## Mg4La2PtCu (Amm2), neutral La-on-Mg antisite (next to 2 Cu, 5 La, 4 Mg and 1 Pt), 32-atom cell, from the pure elements
PBEsol results
ΔEf: 0.80 eV

## K2LiGaAs2 (No. 64), Pb incorporated on the Ga sublattice, on 1 of 4 sublattice sites
r2SCANh results
total magnetization of the cell: 1 μB
max. atomic spin moment ms: 0.091 μB

## ScFeIn5 (No. 47), Cr incorporated on the Fe sublattice, on 1 of 4 sublattice sites
HISS results
electronic density of states near the Fermi level (within about 0.4 eV): 0.311 states/eV per atom
degree of spin polarisation around EF: -9.91 %
total magnetization of the cell: 1.837 μB
max. atomic spin moment ms: 4.082 μB

## TaPO5 (P4/nmm), Ge substituting for P, 1 in 8
PET-MAD-S 1.6+D3(BJ) (machine-learned potential) results
ΔE_sub: 4.16 eV

## MgLa2GeO6 (R-3), Sb substituting for Mg, 1 in 7
r2SCAN+rVV10 results
total magnetization of the cell: 1 μB
max. atomic spin moment ms: 0.142 μB

## PtPb3Bi (No. 136), In incorporated on the Bi sublattice, on 1 of 8 sublattice sites
revTPSS results
electronic density of states near the Fermi level (within about 0.4 eV): 0.425 states/eV per atom

## Pd3Sn4 (R-3m)
r²SCAN results
cell volume per atom: 21.2 Å3/atom

## MoSi2-type Au2Al (No. 139), Ge incorporated on the Al sublattice, on 1 of 16 sublattice sites
HSE06 results
electronic density of states near the Fermi level (within about 0.4 eV): 0.200 states/eV per atom